DFT results

Bi2NiPtO6 (space group R3), at 300 K
functional: r2SCAN+U
third-order force as a percentage of the second-order force for classical thermal displacements: 15
four-phonon share of heat-carrying phonon scattering in per cent: 5
tunnelling contribution as a percentage of thermal conductivity: 7

eulytite (Bi4Si3O12), evaluated at temperature T = 600 K
functional: DFT-r2SCAN
third-order force as a percentage of the second-order force for classical thermal displacements: 19
four-phonon share of heat-carrying phonon scattering in per cent: 19
tunnelling contribution as a percentage of thermal conductivity: 38

BaGd2NiO5 (space group Immm), evaluated at temperature T = 300 K
functional: r2SCAN+U
third-order force as a percentage of the second-order force for classical thermal displacements: 15
four-phonon share of heat-carrying phonon scattering in per cent: 14
tunnelling contribution as a percentage of thermal conductivity: 14

BiScS3 (space group P2_1/m), evaluated at temperature T = 300 K
functional: r2SCAN+rVV10
third-order force as a percentage of the second-order force for classical thermal displacements: 19
four-phonon share of heat-carrying phonon scattering in per cent: 9
tunnelling contribution as a percentage of thermal conductivity: 6

NiP2O6 (space group C2/c), at 300 K
functional: r2SCAN+U
third-order force as a percentage of the second-order force for classical thermal displacements: 12
four-phonon share of heat-carrying phonon scattering in per cent: 12
tunnelling contribution as a percentage of thermal conductivity: 4

CuSi2P3 (space group Cc), evaluated at temperature T = 300 K
functional: DFT-r2SCAN
third-order force as a percentage of the second-order force for classical thermal displacements: 16
four-phonon share of heat-carrying phonon scattering in per cent: 5

layered double perovskite La2CuSnO6, evaluated at temperature T = 600 K
functional: DFT-r2SCAN
third-order force as a percentage of the second-order force for classical thermal displacements: 23
four-phonon share of heat-carrying phonon scattering in per cent: 11
tunnelling contribution as a percentage of thermal conductivity: 43

InGa7N8 (space group Cm), at 300 K
functional: DFT-r2SCAN
third-order force as a percentage of the second-order force for classical thermal displacements: 14
four-phonon share of heat-carrying phonon scattering in per cent: 4